Computed values

DFT-r2SCAN gives Si-site Cu in titanium silicide TiSi in Pnma, #62 (rich limits set by the pure elements or spontaneous vacancies, ignoring other compounds) (remark: not checked against measurements) a solution energy (Ti-rich, Cu from bulk Cu) of -0.33 eV and a solution energy (Si-rich, Cu from bulk Cu) of 1.28 eV.
transition-state theory on r2SCAN+rVV10 predicts that the etch step (*Si)SiF3 + Br(g) → *Si• + SiBrF3(g) (Br• breaking the last Si-Si back bond; once the site has reacted with 2 F2) on dimer-reconstructed Si(100)-(2×1) surface with each dimer atom capped by one F (1.18 nm² cell) (remark: this method missed its lab check on barriers; a barrierless path may exist; semilocal DFT tends to lower or remove radicals' barriers; without the halogen atom's spin-orbit coupling) has a log10 of the rate of crossing the barrier in s⁻¹ (from the gas at 1 Torr, per free site, 25 °C) of 1.6, a log10 of the rate of crossing the barrier in s⁻¹ (from the gas at 1 Torr, per free site, 250 °C) of 2.6 and a log10 of the rate of crossing the barrier in s⁻¹ (from the gas at 1 Torr, per free site, 600 °C) of 3.2.
RPBE on rescaled r2SCAN geometries gives the interstitial-interstitial B–N complex in Mo in Im$\bar{3}$m, #229 (108-site supercell) (remark: not checked against measurements; the interaction reaches far, so further shells and periodic images may matter) a binding energy (of the most stable configuration found, positive if they attract) of 0.392 eV.
one-shot HSE06 on r2SCAN+rVV10 orbitals and geometries predicts that free-standing wz-ZnO(0001) (bulk space group P6_3mc, thickness of 7 cation layers) (2×2 cell, with 2 × (OH⁻ added on the positive face and H⁺ added on the negative face), doped with 1 Mg for Zn per 36 Å² cell, dopants in the middle layers) (remark: not checked against measurements; sensitive to the arrangement of H; the k-mesh can miss a band edge) has an ionisation energy (polarization's positive face) of 5.31 eV, an ionisation energy (polarization's negative face) of 5.71 eV, an electron affinity (polarization's positive face) of 2.69 eV, an electron affinity (polarization's negative face) of 3.08 eV and a calculated band gap (counting any surface states) of 2.62 eV.
HSE06 on r2SCAN geometries predicts that an O atom (bonded to 4 Zn; 2.98 Å from the defect) at interstitial H (charge +1; as a hydroxyl; nearest metals Zn at 2.2 Å, Zn at 2.4 Å, Zn at 2.4 Å, Zn at 2.7 Å and In at 2.7 Å) in a-InZnO (In:Zn = 1:5) (remark: such values missed their lab check; a learned potential made the glass; includes a lasting rearrangement of the glass; the sign means little, as η is near 1) has a quadrupole coupling C_Q of ¹⁷O of 1.32 MHz.
DFT-HSE06 gives Pt adsorbed on free-standing monolayer 1T-ZrS$_2$ (remark: such sites, shapes and spins missed their lab check) a net spin moment (charge +2) of 0.0 μB, a distance from the Pt atom to its nearest neighbour, S (charge +2) of 2.32 Å, a height of the Pt atom above the sheet's outer atomic plane (charge +2) of 0.27 Å, a Bader charge of the Pt atom (charge +2) of 0.13 e, a net spin moment (charge +1) of 1 μB and a distance from the Pt atom to its nearest neighbour, S (charge +1) of 2.26 Å.
DFT-r2SCAN gives an N dangling bond (backed by two Si) with Se in place of the N near the interface of nitrided SiO2 on Si0.75Ge0.25(110) strained to Si (0.2 Å into the Si0.75Ge0.25 from interface 2) (remark: one site in one model; the defect moves or rebonds away from this site; not checked against measurements) a passivation reaction energy (negative if exothermic) exchanging atoms with trigonal Se and N2 molecules (Fermi level at mid-gap of Si0.75Ge0.25) of 0.92 eV.
DFT-r2SCAN gives the Au interstitial in hexagonal GaN (charge +1, atom: Au with 2 N at 1.97 to 2.04 Å and 4 Ga at 2.26 to 2.73 Å, part of the defect) a Bader charge of Au (ground state) of 0.05 e.